DFT results

crystal & symmetry & system & method & remark & average volume per atom [Å3/atom] \\
\hline
PdRh & R-3m & 1 + 1 superlattice & CHGNet 0.3.0 (machine-learned potential) & - & 14.9 \\
NbSbTe8 & P4/m & 2:2 superlattice & DFT (PBE) & - & 32.9 \\
WGeSi & I4mm & - & DFT (LDA) & - & 14.0 \\
PdPt & P4/mmm & 3 + 3 superlattice & PET-OMat-S (machine-learned potential) & - & 15.4 \\
GaAlSbAs & Cm & 2:2 superlattice & PET-MAD-S 1.6 (machine-learned potential) & - & 25.9 \\
RbLiSe & P4/nmm & - & DFT (r2SCAN) & - & 26.5 \\
Ag2GaAlO4 & P-3m1 & - & MACE-MPA-0 (machine-learned potential) & - & 12.0 \\
CrFe & P4/nmm & 2:2 superlattice & DFT (PBEsol) & not the ground state & 10.9 \\